Computed values

At the r2SCAN+DMFT at 600 K with no U on the anions, paramagnetic, at long wavelengths level, LiTiVO₄ in P4₃ (double counting: following, bands: r2scan, kelvin: 600, wavelength: 633) shows a zero-frequency electronic refractive index n(0) within DMFT of 2.436.
At the r2SCAN+DMFT at 600 K with no U on the anions, paramagnetic, at long wavelengths level, beta-vanadyl sulfate shows a zero-frequency electronic refractive index n(0) within DMFT of 1.93. Measurements on VO(SO4) (phase not stated) find a refractive index of 1.778 (at 589 nm, middle principal value).
According to r2SCAN+DMFT at 600 K with no U on the anions, paramagnetic, at long wavelengths, BiNiO(AsO₄) in P-1 has a zero-frequency electronic refractive index n(0) within DMFT of 2.16.
At the PBEsol+DMFT at 600 K with no U on the anions, paramagnetic, at long wavelengths level, kutnohorite CaMn(CO₃)₂ shows a zero-frequency electronic refractive index n(0) within DMFT of 1.76. Experimentally, CaMn(CO3)2 (R-3) has a refractive index of 1.54 (kutnahorite, at 589 nm, along c).
At the PBEsol+DMFT at 600 K with no U on the anions, paramagnetic, at long wavelengths level, BCAO in P-3 shows a zero-frequency electronic refractive index n(0) within DMFT of 1.758.
At the PBEsol+DMFT at 600 K with no U on the anions, paramagnetic, at long wavelengths level, MnPtTeO₆ in P-31c shows a zero-frequency electronic refractive index n(0) within DMFT of 2.48.
At the PBEsol+DMFT at 600 K with no U on the anions, paramagnetic, at long wavelengths level, RbYMnWO6 in P21 shows a zero-frequency electronic refractive index n(0) within DMFT of 2.165.
At the r2SCAN+DMFT at 600 K with no U on the anions, paramagnetic, at long wavelengths level, nickel dioxide in R-3m (double counting: following, bands: r2scan, kelvin: 600, wavelength: 633) shows a zero-frequency electronic refractive index n(0) within DMFT of 3.49.